Calculated properties

Crystal	Symmetry	Case	Method	Remark	Mean electron effective mass [electron masses]
copper(I) iodide	P4/nmm	atomically thin sheet, 2L	LDA	-	0.27
NbO$_{8}$Sc$_{2}$Ta	P2	-	r2SCAN	-	2.08
Sn2Pt2S3Se5	Pm	-	r2SCAN+rVV10	doubtful	0.78
Cd$_{2}$MgSSe$_{2}$	P2$_{1}$	-	GLLB-SC	-	0.19